## zinc blende InAs in F-43m
r2SCAN+SOC results
remark: The undoped crystal's own electrons and holes change the coefficient by 10 μV/K or more up to 10¹⁹ per cm³ at 300 K, up to 10¹⁹ at 600 K and up to 10²⁰ at 900 K, and the second set's often at heavier doping and lower temperature too. Those values, of which some even have their sign reversed, hang on the gap, and on giving electrons and holes the same relaxation time. r2SCAN usually makes a gap too narrow. HSE06 gives these bands a gap of 0.32 eV
intrinsic carrier density at 300 K: 1.7e+17 cm⁻³
intrinsic carrier density at 600 K: 1e+18 cm⁻³
intrinsic carrier density at 900 K: 3e+18 cm⁻³

## SrZrO3 in Pnma
DFT (r2SCAN) results
⟨ε_static⟩: 34.6
mean polar optical phonon energy: 73 meV
average phonon energy: 37 meV
measured: static permittivity 38 (ceramic, 293 K)

## Ir3TmB2 in P6/mmm
r2SCAN+SOC results
remark: The undoped crystal's own electrons and holes change the coefficient by 10 μV/K or more up to 10²¹ per cm³ at 300 K, up to 10²¹ at 600 K and up to 10²¹ at 900 K, and the second set's often at heavier doping and lower temperature too. Those values, of which some even have their sign reversed, hang on the overlap, and on giving electrons and holes the same relaxation time. r2SCAN can close a real gap. In the DFT code and without spin-orbit coupling, HSE06 gives these bands no gap
intrinsic carrier density at 300 K: 2.5e+21 cm⁻³
intrinsic carrier density at 600 K: 2.6e+21 cm⁻³
intrinsic carrier density at 900 K: 2.8e+21 cm⁻³

## TeS2 in C2, evaluated at temperature T = 300 K
r2SCAN+rVV10 results
median mean free path of heat carriers: 14 nm
thermal-conductivity-weighted median phonon group velocity: 1.9 km/s
thermal-conductivity-weighted median phonon lifetime: 7.0 ps

## Al2CaSiO6 in C2
DFT (r2SCAN) results
remark: signs depend on the cell's orientation
bare electronic contribution to r22: 0.22 pm/V
bare electronic contribution to r43: -0.15 pm/V
bare electronic contribution to r32: -0.15 pm/V
bare electronic contribution to r63: -0.01 pm/V
bare electronic contribution to r12: -0.01 pm/V
bare electronic contribution to r41: -0.01 pm/V

## ZnMgTeSe in R3m
DFT (r2SCAN) results
Frohlich mass (hole): 0.61 m₀
electron Fröhlich mass: 0.16 m₀

## AgSm3SiS7 in P63
DFT (r2SCAN) results
Fröhlich α (electrons): 1.60
polaron binding energy E_pol (electron): 53 meV
electron-polaron mass m_pol: 1.2 m₀
hole Fröhlich parameter αh: 1.75
binding energy of the hole polaron: 58 meV
hole polaron effective mass: 1.4 m₀

## Al3Ca3SbSi2O14 in P321, electrons as charge carriers
HSE06+SOC results
Seebeck coefficient at 600 K and a carrier concentration of 1e+18 cm⁻³: -494 uV/K
Seebeck coefficient at 600 K and a carrier concentration of 1e+19 cm⁻³: -298 uV/K
Seebeck coefficient at 600 K and a carrier concentration of 1e+20 cm⁻³: -125 uV/K